{"formula": "the reaction Hf(NH2)Cl2* → HfCl2* + NH2* on Hf/N-terminated HfN(100)", "xc": "harmonic transition-state theory on r2SCAN+rVV10//rev-vdW-DF2", "remark": "the same calculation in rev-vdW-DF2 missed its lab check on barriers", "log10 of the forward rate constant in s⁻¹ (200 °C)": 2.0, "log10 of the forward rate constant in s⁻¹ (300 °C)": 3.9, "log10 of the forward rate constant in s⁻¹ (400 °C)": 5.2}
{"formula": "AlN", "case": "K substituting for Al (K(Al)), most stable configuration of each charge state", "xc": "HSE06", "remark": "not checked against measurements", "relaxation volume (charge -2, Fermi level at the valence band top) [Å³]": 17.3, "relaxation volume (charge -2, Fermi level at the conduction band bottom) [Å³]": 3.3, "slope of the formation energy with tensile biaxial strain in the (001) plane (charge -2, Fermi level at the valence band top) [meV/%]": -579, "slope of the formation energy with tensile strain under uniaxial stress along [100] (charge -2, Fermi level at the valence band top) [meV/%]": -205}
{"formula": "zinc-blende AlP", "sg": "F-43m", "case": "S substituting for P (S(P)), +1 charge state, 1 × 10²⁰ defects per cm³, excluding phonon scattering by free carriers", "xc": "PBEsol (partly with r2SCAN force constants) + T-matrix and Boltzmann transport", "remark": "the same calculation in r2SCAN missed its lab check on dopants that give free carriers", "mean phonon-defect scattering rate from the mass change alone (1 THz) [ns⁻¹]": 6.8e-05, "mean phonon-defect scattering rate from the mass change alone (1.5 THz) [ns⁻¹]": 0.00039, "mean phonon-defect scattering rate from the mass change alone (2 THz) [ns⁻¹]": 0.0015, "mean phonon-defect scattering rate from the mass change alone (3 THz) [ns⁻¹]": 0.017, "mean phonon-defect scattering rate from the mass change alone (4 THz) [ns⁻¹]": 0.065, "mean phonon-defect scattering rate from the mass change alone (6 THz) [ns⁻¹]": 0.060}
{"formula": "HCHO* dissociation to CH2* + O* at the (110) surface of molybdenum", "xc": "optB88-vdW//rev-vdW-DF2", "remark": "the same calculation in rev-vdW-DF2 missed its lab check", "activation barrier from the adsorbed reactant [eV]": 0.39, "energy of the transition state relative to the gas-phase reactant [eV]": -1.94}